Rb2AgLuF6 (Fm-3m) | HSE06 hybrid DFT | calculated energy band gap: 4.7 eV
InF₃ (Cmcm) | HSE06 hybrid DFT | calculated energy band gap: 6.5 eV; vs experiment: InF3 (R-3c): band gap 8.2 eV